Simulation summary

Compound & Symmetry & Case & Theory & Remark & ΔE$_{f}$ [eV] \\
\hline
BeZn2Se2Te & P3m1 & neutral Te vacancy, 24-atom cell, from the pure elements & HSE & doubtful: it includes the strain energy of another functional's geometry & 4.00 \\
NbW3S3Se5 & Pm & neutral Nb interstitial, 24-atom cell, from the pure elements & PET-MAD-S 1.6 (machine-learned potential) & doubtful: it includes the strain energy of another functional's geometry & 0.63 \\